Calculated properties

Formula; Space group; Case; Method; Remark; Result
Ca3LiSbO6; R-3c, rhombohedral; -; r2SCAN; -; "D_calc 4.16 g/cm³; formation energy ΔE_cp relative to the most competing phases -18 meV/atom; E_coh 5.15 eV/atom"
Pd5Li2Si(201) surface; Pbam, orthorhombic; -; BEEF-vdW, on RPBE's structures; -; "energy of adsorption E_ad of hydrogen at the BEEF-vdW level -0.46 eV; energy of adsorption E_ad of sulfur at the BEEF-vdW level -1.67 eV; difference in adsorption energies ΔE_ads(H) − ΔE_ads(S) at the BEEF-vdW level 1.21 eV"
Ti3S; Cmcm; -; r2SCAN; -; "D_calc 4.83 g/cm³; formation energy ΔE_cp relative to the most competing phases -12 meV/atom; DOS at the Fermi level 0.64 per eV per atom"
GaMn3V2(11-20) surface; P-3m1, trigonal; -; r2SCAN; on (11−20), next to Mn and V; r2SCAN energy of H2O fragments coadsorbed on neighboring sites -1.71 eV
NbCoO4; I41md, tetragonal; -; r2SCAN; -; bulk modulus B 238 GPa
AgMgGaTe3; P-4; -; HSE06+D3; -; "calculated minimum direct band gap 1.62 eV; calculated E_g^SOC 1.37 eV; D_calc 5.37 g/cm³; formation energy ΔE_cp relative to the most competing phases 41 meV/atom"
Al4Ge2O9HF3; Pc, monoclinic; gap: HSE06, wavelength: 589, thickness: 500; r²SCAN with independent particles and HSE06's gap; -; "polarization anisotropy of the absorption onset 0.45 eV; absorption coefficient at 589 nm 0.00 per μm; photovoltaic efficiency limit for an absorber thickness of 500 nm 0.0 %; independent-particle electronic dielectric constant 2.70; Abbe number V_d 76.8"
BiGdSr; I4/mmm, tetragonal; -; PBEsol; -; bulk modulus B 37 GPa